First-principles data

Compound, Symmetry, System, Functional, Remark, Highest Γ-point phonon frequency [cm-1], experiment
tetragonal Ti4WC4, "I4/m, #87", -, DFT (PBEsol), without LO-TO splitting, 703, -
alpha-PbO, P4/nmm, "+1.6% uniaxial strain along [100], other dimensions held", r²SCAN+rVV10, without LO-TO splitting, 409, -
T-YNbO4, -, +1.5% uniaxial strain along [001], r2SCAN meta-GGA, without LO-TO splitting, 803, "unstrained YNbO4 (M fergusonite (monoclinic), C2/c): highest zone-centre phonon 832 cm⁻¹ (Raman-active modes only, Raman spectroscopy)"
trigonal K2PbSnBi2, "P3m1, #156", -, r2SCAN meta-GGA, without LO-TO splitting, 148, -